Calculated properties

Calculations on tetragonal As2CeDyO2Zn2 (No. 99) with r2SCAN meta-GGA yield a volume of 17.8 Å³ per atom.

Calculations on orthorhombic Ag2Sn3Y2 (No. 63) with r2SCAN meta-GGA yield a states at the Fermi level per eV per atom of its element (Y 4d) of 0.47, a states at the Fermi level per eV per atom of its element (Ag 4d) of 0.040, a states at the Fermi level per eV per atom of its element (Sn 5s) of 0.019 and a states at the Fermi level per eV per atom of its element (Sn 5p) of 0.21.